Calculated properties

Compound, Symmetry, Method, DD-r2SCANH minimum direct gap minus fundamental gap [eV]
PbIn₂O₅, Cmcm, DD-r2SCANH with spin-orbit coupling, 0.17
orthorhombic MgSiN₂, -, DD-r2SCANH, 0.45
defect chalcopyrite ZnGa2Te4, I-4, DD-r2SCANH with spin-orbit coupling, 0.21
MgSnP2, I-42d, DD-r2SCANH with spin-orbit coupling, 0.00
C₄H₄N₈, P2₁/c, DD-r2SCANH, 0.17
chalcopyrite AgGaSe₂, I-42d, DD-r2SCANH with spin-orbit coupling, 0.00
AlN, -, DD-r2SCANH, 0.00
Ag₂HgSiSeS₃, Cm, DD-r2SCANH with spin-orbit coupling, 0.19
Cu₂CdSiSeS₃, Cm, DD-r2SCANH with spin-orbit coupling, 0.00
Al₄SnO₇, Pmn2₁, DD-r2SCANH with spin-orbit coupling, 0.40
Cd₂SnSiP₄, I-4, DD-r2SCANH with spin-orbit coupling, 0.00
CoPS, Pbca, DD-r2SCANH, 0.23
RbCu2Br3, Cmcm, DD-r2SCANH with spin-orbit coupling, 0.00
Cu₂ZnSiTe₂Se₂, C2, DD-r2SCANH with spin-orbit coupling, 0.00
PKU-5 (Al4B6O15), -, DD-r2SCANH, 0.19
Sr₂ZnMoO₆, P2₁/c, DD-r2SCANH with spin-orbit coupling, 0.19
cubic BaSnO₃, Pm-3m, DD-r2SCANH with spin-orbit coupling, 0.38
Y₃Al₅O₁₂ garnet, -, DD-r2SCANH with spin-orbit coupling, 0.00
Y3Ga5O12, Ia-3d, DD-r2SCANH with spin-orbit coupling, 0.00
Ba₆Sc₂Ga₄O₁₅, P2/c, DD-r2SCANH with spin-orbit coupling, 0.00
P₄S₁₀, P-1, DD-r2SCANH, 0.02
perovskite LaRhO₃, -, DD-r2SCANH with spin-orbit coupling, 0.00
Sr₂CaTi₃O₉, P4/mmm, DD-r2SCANH with spin-orbit coupling, 0.40
Cs₂SnO₂, P-1, DD-r2SCANH with spin-orbit coupling, 0.00